Computed values

Within r2SCAN+rVV10, TiO₂:Mg,W (rutile, 1 Mg_Ti + 1 W_Ti in 8 f.u.) (lowest arrangement found, stress-free, space group P1, the ideal rutile cell's axes a ≤ b) (remark: not checked against measurements) is found to have an a of 4.611 Å, a unit-cell dimension b of 4.611 Å, a unit-cell dimension c of 2.974 Å, a volume per formula unit of 31.61 Å³ and a maximum angular distortion of the unit cell from 90° of 0.3 degrees.
Within PBEsol, anatase (TiO₂)_8 containing 5 substitutional Sn at Ti positions (one quasi-random cell, stress-free, space group P2, the ideal anatase cell's axes a ≤ b) (remark: not checked against measurements) is found to have an a of 3.900 Å, a unit-cell dimension b of 3.900 Å, a unit-cell dimension c of 10.181 Å, a volume per formula unit of 38.70 Å³ and a maximum angular distortion of the unit cell from 90° of 0.1 degrees.
wurtzite AlN with La on 16.7% of the cation sites ((0001) film at 0% biaxial strain, one quasi-random Al40La8N48 cell) was studied in LDA (remark: not checked against measurements), where its lattice constant a equals 3.224 Å and its cell length c equals 5.147 Å.
wurtzite AlN with Be on 12.5% of the cation sites and Hf on 12.5% of the cation sites (stress-free, one quasi-random Al36Be6Hf6N48 cell) was studied in r2SCAN+rVV10 (remark: not checked against measurements), where its lattice constant a equals 3.153 Å and its cell length c equals 4.909 Å.
Within r2SCAN+rVV10, layered hexagonal AlN doped with 8.33 cat% Lu, held flat (clamped to the wurtzite phase's (0001) plane at +2% biaxial strain, one quasi-random Al44Lu4N48 cell) (remark: not checked against measurements) is found to have a lattice constant a of 3.220 Å and a cell length c of 4.371 Å.
layered hexagonal (held flat) AlN with Si on 6.25% of the cation sites and compensating vacancies on 2.08% of the cation sites (stress-free, one quasi-random Al44Si3N48 cell) was studied in r2SCAN (remark: not checked against measurements), where its lattice constant a equals 3.278 Å and its cell length c equals 4.143 Å.
(Mg, Ta)-codoped w-AlN with Mg on 16.7% and Ta on 8.33% of cation sites ((0001) film at -3% biaxial strain, one quasi-random Al36Mg8Ta4N48 cell) was studied in r2SCAN (remark: not checked against measurements), where its lattice constant a equals 3.088 Å and its cell length c equals 5.140 Å.
Within PBEsol, polar orthorhombic (Pca21) Hf0.5Zr0.5O2 with N on 3.12% of the anion sites and compensating vacancies on 1.56% of the O sites ((001) film at 0% biaxial strain, one quasi-random Hf16Zr16O61N2 cell) (remark: not checked against measurements) is found to have a lattice constant a of 5.238 Å, a cell length b of 5.036 Å and a cell length c of 5.074 Å.
Within r2SCAN+rVV10, (Zn, Ge)-codoped w-AlN with Zn on 16.7% and Ge on 16.7% of cation sites (stress-free, one quasi-random Al32Zn8Ge8N48 cell) (remark: not checked against measurements) is found to have a lattice constant a of 3.129 Å and a cell length c of 5.058 Å.
Within r2SCAN+rVV10, zinc blende AlN co-doped with 25% Ca and 12.5% Ta on the cation sites (stress-free, one quasi-random Al30Ca12Ta6N48 cell) (remark: not checked against measurements) is found to have a lattice constant a of 4.622 Å.
Within LDA, BaZrO₃ crystallized in a perovskite lattice ((110) film at +2% biaxial strain, space group Ibam, pseudocubic axes a ≤ b) (remark: not checked against measurements) is found to have an a of 4.156 Å, a unit-cell dimension b of 4.156 Å, a unit-cell dimension c of 4.229 Å, a volume per formula unit of 72.98 Å³, a ⟨B–X–B⟩ angle (B = octahedral cation, X = bridging anion) of 172.0 degrees and a maximum angular distortion of the unit cell from 90° of 2.0 degrees.
HfO₂:Y (Pca2₁, 6.25% cation-site substitution, 1.56% of O sites vacant for charge balance) ((111) film at -2% biaxial strain, one quasi-random Hf30Y2O63 cell) was studied in PBEsol (remark: not checked against measurements), where its lattice constant a equals 5.191 Å, its cell length b equals 4.999 Å and its cell length c equals 5.050 Å.
ZB AlN containing zirconium dopants on 18.8% of cation sites and compensating cation vacancies at a site fraction of 6.25% (stress-free, one quasi-random Al36Zr9N48 cell) was studied in PBEsol (remark: not checked against measurements), where its lattice constant a equals 4.477 Å.
Within LDA, wurtzite Al₀.₈₃Sc₀.₁₇N alloyed with La at 8.33% of the cation sites (stress-free, one quasi-random Al36Sc8La4N48 cell) (remark: not checked against measurements) is found to have a lattice constant a of 3.236 Å and a cell length c of 5.034 Å.
the 180° domain wall on (010) in polar orthorhombic (Pca21) Hf0.958Si0.042O2 (with the tetragonal pattern kept and the polar layers in register, one random arrangement of 216 sites) was studied in r2SCAN+rVV10, where its unit-cell edge a of a single domain equals 5.258 Å, its lattice constant b (of a single domain) equals 4.995 Å and its c-axis lattice constant of the single-domain state equals 5.030 Å.
vacancy-compensated Li-doped wurtzite Zn₀.₆₇Mg₀.₃₃O (Li on 4.17% of cation sites, vacancies on 2.08% of O sites) (stress-free, one quasi-random Zn30Mg16Li2O47 cell) was studied in r2SCAN+rVV10 (remark: not checked against measurements), where its lattice constant a equals 3.246 Å and its cell length c equals 5.147 Å.